Computed values

Formula, Case, Theory, Remark, Result
amorphous Ga-Zn oxide (Ga:Zn = 1:1), metal atom (of those within 4 Å) whose 1s level changes most at interstitial H (charge +1), HSE06 on r2SCAN geometries, such values missed their lab check; a learned potential made the glass; some sites include a lasting rearrangement of the glass, "⁷¹Ga nuclear quadrupole coupling constant C_Q (largest absolute value, 18 sites with Ga in that position) 29.0 MHz; 1σ site-to-site scatter of the unsigned ⁷¹Ga quadrupole coupling C_Q (e²qQ/h) for 18 sites where the atom in question is Ga 7.1 MHz; site-averaged size of the nuclear quadrupole coupling constant C_Q of ⁷¹Ga over 14 sites with 4 O neighbors 15.7 MHz; site-averaged size of the nuclear quadrupole coupling constant C_Q of ⁷¹Ga over 4 sites with 5 O neighbors 20.5 MHz"
a-Ga-Zn-O (cation ratio Ga:Zn = 1:2), metal atom (of those within 4 Å) whose 1s level changes most at an O vacancy (charge +2), r2SCAN, such values missed their lab check; a learned potential made the glass; some sites include a lasting rearrangement of the glass, "arithmetic mean of the unsigned ⁷¹Ga quadrupole couplings C_Q (eQV_zz/h) at 6 such gallium sites 41.4 MHz; magnitude of the weakest ⁷¹Ga NMR quadrupolar coupling C_Q among 6 such Ga sites 13.4 MHz; ⁷¹Ga nuclear quadrupole coupling constant C_Q (largest absolute value, 6 sites with Ga in that position) 66.9 MHz; 1σ site-to-site scatter of the unsigned ⁷¹Ga quadrupole coupling C_Q (e²qQ/h) for 6 sites where the atom in question is Ga 26.3 MHz; site-averaged size of the nuclear quadrupole coupling constant C_Q of ⁷¹Ga over 3 sites with 3 O neighbors 65.1 MHz; site-averaged size of the nuclear quadrupole coupling constant C_Q of ⁷¹Ga over 3 sites with 4 O neighbors 17.7 MHz"
a-In-Ga-O (cation ratio In:Ga = 3:1), metal with a share of the trapped electrons at an O vacancy (charge 0), r2SCAN, such values missed their lab check; a learned potential made the glass; some sites may ionize in a larger cell; some sites aren't minima in HSE06, "arithmetic mean of the unsigned ⁷¹Ga quadrupole couplings C_Q (eQV_zz/h) at 14 such gallium sites 17.2 MHz; magnitude of the weakest ⁷¹Ga NMR quadrupolar coupling C_Q among 14 such Ga sites 10.2 MHz; ⁷¹Ga nuclear quadrupole coupling constant C_Q (largest absolute value, 14 sites with Ga in that position) 28.3 MHz; 1σ site-to-site scatter of the unsigned ⁷¹Ga quadrupole coupling C_Q (e²qQ/h) for 14 sites where the atom in question is Ga 5.3 MHz"